Simulation summary

[r2SCAN meta-GGA] AuSn in Pnma: vibrational Helmholtz free energy at 50 K = 13 meV atom⁻¹, vibrational Helmholtz free energy at 100 K = 3 meV atom⁻¹, vibrational Helmholtz free energy at 200 K = -32 meV atom⁻¹, vibrational Helmholtz free energy at 298 K = -80 meV atom⁻¹, vibrational Helmholtz free energy at 600 K = -270 meV atom⁻¹, vibrational Helmholtz free energy at 1000 K = -583 meV atom⁻¹
[r2SCAN meta-GGA] Mg3P2 (trimagnesium diphosphide) in P42/nmc: vibrational Helmholtz free energy at 50 K = 45 meV atom⁻¹, vibrational Helmholtz free energy at 100 K = 44 meV atom⁻¹, vibrational Helmholtz free energy at 200 K = 32 meV atom⁻¹, vibrational Helmholtz free energy at 298 K = 11 meV atom⁻¹, vibrational Helmholtz free energy at 600 K = -94 meV atom⁻¹, vibrational Helmholtz free energy at 1000 K = -291 meV atom⁻¹
[r2SCAN meta-GGA] Heusler Ni2ZrGa in Fm-3m: vibrational Helmholtz free energy at 50 K = 27 meV atom⁻¹, vibrational Helmholtz free energy at 100 K = 22 meV atom⁻¹, vibrational Helmholtz free energy at 200 K = 0.0 meV atom⁻¹, vibrational Helmholtz free energy at 298 K = -33 meV atom⁻¹, vibrational Helmholtz free energy at 600 K = -177 meV atom⁻¹, vibrational Helmholtz free energy at 1000 K = -428 meV atom⁻¹
[r2SCAN meta-GGA] Ba2ScVO6 in Fm-3m: vibrational Helmholtz free energy at 50 K = 56 meV atom⁻¹, vibrational Helmholtz free energy at 100 K = 54 meV atom⁻¹, vibrational Helmholtz free energy at 200 K = 43 meV atom⁻¹, vibrational Helmholtz free energy at 298 K = 23 meV atom⁻¹, vibrational Helmholtz free energy at 600 K = -74 meV atom⁻¹, vibrational Helmholtz free energy at 1000 K = -260 meV atom⁻¹
[r2SCAN+U] Bi2MnSnO6 in R3: vibrational Helmholtz free energy at 50 K = 53 meV atom⁻¹, vibrational Helmholtz free energy at 100 K = 50 meV atom⁻¹, vibrational Helmholtz free energy at 200 K = 37 meV atom⁻¹, vibrational Helmholtz free energy at 298 K = 15 meV atom⁻¹, vibrational Helmholtz free energy at 600 K = -90 meV atom⁻¹, vibrational Helmholtz free energy at 1000 K = -286 meV atom⁻¹
[r2SCAN meta-GGA] LaCu in Pnma: vibrational Helmholtz free energy at 50 K = 17 meV atom⁻¹, vibrational Helmholtz free energy at 100 K = 9 meV atom⁻¹, vibrational Helmholtz free energy at 200 K = -21 meV atom⁻¹, vibrational Helmholtz free energy at 298 K = -63 meV atom⁻¹, vibrational Helmholtz free energy at 600 K = -237 meV atom⁻¹, vibrational Helmholtz free energy at 1000 K = -528 meV atom⁻¹
[r2SCAN meta-GGA] Hf5Si4 in P41212: vibrational Helmholtz free energy at 50 K = 39 meV atom⁻¹, vibrational Helmholtz free energy at 100 K = 36 meV atom⁻¹, vibrational Helmholtz free energy at 200 K = 20 meV atom⁻¹, vibrational Helmholtz free energy at 298 K = -5 meV atom⁻¹, vibrational Helmholtz free energy at 600 K = -126 meV atom⁻¹, vibrational Helmholtz free energy at 1000 K = -344 meV atom⁻¹
[r2SCAN meta-GGA] Ba4Sb6O19 in I23: vibrational Helmholtz free energy at 50 K = 66 meV atom⁻¹, vibrational Helmholtz free energy at 100 K = 65 meV atom⁻¹, vibrational Helmholtz free energy at 200 K = 55 meV atom⁻¹, vibrational Helmholtz free energy at 298 K = 38 meV atom⁻¹, vibrational Helmholtz free energy at 600 K = -50 meV atom⁻¹, vibrational Helmholtz free energy at 1000 K = -223 meV atom⁻¹
[r2SCAN meta-GGA] Ba3NbF10 in Cmcm: vibrational Helmholtz free energy at 50 K = 43 meV atom⁻¹, vibrational Helmholtz free energy at 100 K = 41 meV atom⁻¹, vibrational Helmholtz free energy at 200 K = 26 meV atom⁻¹, vibrational Helmholtz free energy at 298 K = 2 meV atom⁻¹, vibrational Helmholtz free energy at 600 K = -113 meV atom⁻¹, vibrational Helmholtz free energy at 1000 K = -323 meV atom⁻¹
[r2SCAN+U] MgV2O4 in Cm: vibrational Helmholtz free energy at 50 K = 72 meV atom⁻¹, vibrational Helmholtz free energy at 100 K = 72 meV atom⁻¹, vibrational Helmholtz free energy at 200 K = 66 meV atom⁻¹, vibrational Helmholtz free energy at 298 K = 53 meV atom⁻¹, vibrational Helmholtz free energy at 600 K = -20 meV atom⁻¹, vibrational Helmholtz free energy at 1000 K = -172 meV atom⁻¹
[r2SCAN meta-GGA] Ba2YBiO6 in R-3: vibrational Helmholtz free energy at 50 K = 49 meV atom⁻¹, vibrational Helmholtz free energy at 100 K = 46 meV atom⁻¹, vibrational Helmholtz free energy at 200 K = 31 meV atom⁻¹, vibrational Helmholtz free energy at 298 K = 7 meV atom⁻¹, vibrational Helmholtz free energy at 600 K = -105 meV atom⁻¹, vibrational Helmholtz free energy at 1000 K = -311 meV atom⁻¹
[r2SCAN+rVV10] Ba2Ag2SbP in P-6m2: vibrational Helmholtz free energy at 50 K = 19 meV atom⁻¹, vibrational Helmholtz free energy at 100 K = 11 meV atom⁻¹, vibrational Helmholtz free energy at 200 K = -18 meV atom⁻¹, vibrational Helmholtz free energy at 298 K = -59 meV atom⁻¹, vibrational Helmholtz free energy at 600 K = -228 meV atom⁻¹, vibrational Helmholtz free energy at 1000 K = -513 meV atom⁻¹
[r2SCAN meta-GGA] La2N2S in C2/c: vibrational Helmholtz free energy at 50 K = 52 meV atom⁻¹, vibrational Helmholtz free energy at 100 K = 49 meV atom⁻¹, vibrational Helmholtz free energy at 200 K = 35 meV atom⁻¹, vibrational Helmholtz free energy at 298 K = 11 meV atom⁻¹, vibrational Helmholtz free energy at 600 K = -100 meV atom⁻¹, vibrational Helmholtz free energy at 1000 K = -303 meV atom⁻¹
[r2SCAN meta-GGA] Cu4Al in P213: vibrational Helmholtz free energy at 50 K = 34 meV atom⁻¹, vibrational Helmholtz free energy at 100 K = 31 meV atom⁻¹, vibrational Helmholtz free energy at 200 K = 14 meV atom⁻¹, vibrational Helmholtz free energy at 298 K = -13 meV atom⁻¹, vibrational Helmholtz free energy at 600 K = -140 meV atom⁻¹, vibrational Helmholtz free energy at 1000 K = -367 meV atom⁻¹
[r2SCAN+rVV10] Ge4TeSe3 in R3m: vibrational Helmholtz free energy at 50 K = 21 meV atom⁻¹, vibrational Helmholtz free energy at 100 K = 14 meV atom⁻¹, vibrational Helmholtz free energy at 200 K = -12 meV atom⁻¹, vibrational Helmholtz free energy at 298 K = -51 meV atom⁻¹, vibrational Helmholtz free energy at 600 K = -212 meV atom⁻¹, vibrational Helmholtz free energy at 1000 K = -486 meV atom⁻¹
[r2SCAN+rVV10] Sr3InP3 in Pnma: vibrational Helmholtz free energy at 50 K = 29 meV atom⁻¹, vibrational Helmholtz free energy at 100 K = 25 meV atom⁻¹, vibrational Helmholtz free energy at 200 K = 5 meV atom⁻¹, vibrational Helmholtz free energy at 298 K = -26 meV atom⁻¹, vibrational Helmholtz free energy at 600 K = -165 meV atom⁻¹, vibrational Helmholtz free energy at 1000 K = -409 meV atom⁻¹